{"compound": "HfWC", "space_group": "No. 157", "method": "HSE", "density of states within about 0.2 eV of the Fermi level [states/eV per atom]": 0.303}
{"compound": "BaAg2GaGe", "space_group": "No. 119", "method": "GGA-PBEsol", "resistivity times mean free path, ρλ (in the basal plane) [10⁻¹⁶ Ω m²]": 10.29, "resistivity times mean free path, ρλ (along c) [10⁻¹⁶ Ω m²]": 30.60, "Poisson's ratio (Hill average)": 0.346, "longitudinal speed of sound in a polycrystal [km/s]": 3.469, "transverse speed of sound in a polycrystal [km/s]": 1.683, "elastic Debye temperature [K]": 198.2}
{"compound": "GeSi9", "space_group": "R3m", "method": "TASK", "calculated band gap [eV]": 0.97}
{"compound": "ordered Zr0.25Hf0.75C", "space_group": "No. 65", "method": "r²SCAN", "density of states within about 0.2 eV of the Fermi level [states/eV per atom]": 0.122}
{"compound": "KSiH3", "space_group": "No. 11", "method": "SCAN+rVV10", "calculated smallest direct gap [eV]": 2.381}
{"compound": "WPt3Cu2", "space_group": "No. 123", "method": "r²SCAN", "lattice constant a [Å]": 2.781, "lattice constant c [Å]": 10.92, "density [g/cm³]": 17.62, "mean distance to the nearest neighbour [Å]": 2.660}
{"compound": "MnGaGe", "space_group": "No. 129", "system": "-3.6% biaxial strain in (100), no Poisson relaxation", "method": "GGA-PBEsol", "density of states within about 0.2 eV of the Fermi level [states/eV per atom]": 0.601, "spin polarisation near the Fermi level [%]": -64.12, "largest spin moment on one atom [μB]": 1.595, "energy relative to the unstrained cell [meV/atom]": 39.37, "mean in-plane stress, positive in tension [GPa]": -13.76, "lab value": "unstrained MnGaGe (Cu2Sb type, P4/nmm): ordered moment = 1.66 μB (for Mn, M(I) site)"}
{"compound": "MgNi2Al", "space_group": "No. 194", "method": "MS-B86bl", "density of states within about 0.2 eV of the Fermi level [states/eV per atom]": 0.560}
{"compound": "RbIrS2", "space_group": "No. 160", "method": "DD-r²SCANH", "calculated smallest direct gap [eV]": 2.380}
{"compound": "TiRuAl5", "space_group": "No. 123", "method": "r²SCAN", "resistivity at 300 K [μΩ cm]": 15.5}
{"compound": "RbKZnSn", "space_group": "P21/m", "method": "HSE", "calculated smallest direct gap [eV]": 0.922}
{"compound": "CsMgBr3", "space_group": "P63/mmc", "system": "on the lattice of CsMgCl3", "method": "DD-r²SCANH", "calculated smallest direct gap [eV]": 7.149}
{"compound": "NiCu4", "space_group": "I4/m", "system": "+2.4% biaxial strain in the (001) plane, other dimensions held", "method": "AM05", "density of states within about 0.2 eV of the Fermi level [states/eV per atom]": 0.443, "energy relative to the unstrained cell [meV/atom]": 13.81, "mean in-plane stress, positive in tension [GPa]": 7.817}
{"compound": "Hf6PtAl2", "space_group": "P-62m", "method": "HSE", "density of states within about 0.2 eV of the Fermi level [states/eV per atom]": 0.565}
{"compound": "TiSiC2", "space_group": "No. 31", "method": "HSE", "remark": "doubtful: it includes the strain energy of another functional's geometry", "formation energy [eV/atom]": -0.19}
{"compound": "NbRuZn", "space_group": "P63/mmc", "method": "HSE", "density of states within about 0.2 eV of the Fermi level [states/eV per atom]": 0.957}
{"compound": "La3YTeSe3At4", "space_group": "No. 8", "method": "r²SCAN+D3(BJ)", "mean distance from La to its 4 nearest neighbours [Å]": 3.012, "mean distance from Y to its 4 nearest neighbours [Å]": 2.929}
{"compound": "Ti3PtCo2", "space_group": "No. 123", "method": "GGA-PBEsol", "transverse speed of sound in a polycrystal [km/s]": 2.515, "elastic Debye temperature [K]": 354.7}
{"compound": "TiNbMoSi6", "space_group": "P2", "method": "r²SCAN+SOC", "calculated band gap [eV]": 0.00}
{"compound": "YbWO4", "space_group": "No. 65", "method": "HSE", "formation energy [eV/atom]": -2.37}
{"compound": "Ta2CrTiMn2", "space_group": "No. 12", "system": "constrained to the Ta2CrMn2Co lattice", "method": "GGA-PBEsol", "lowest optical phonon at the zone centre (negative if imaginary) [cm⁻¹]": 158.3}
{"compound": "ordered Ga0.75Al0.25P0.5As0.5", "space_group": "No. 160", "method": "HSE", "calculated band gap [eV]": 2.03}
{"compound": "Sc3IrGa2Al3", "space_group": "No. 189", "method": "PET-OMat-S (machine-learned potential)", "volume [Å³/atom]": 17.8}
{"compound": "ordered Sn0.5Si0.5O2", "space_group": "No. 65", "method": "WC", "calculated smallest direct gap [eV]": 2.177}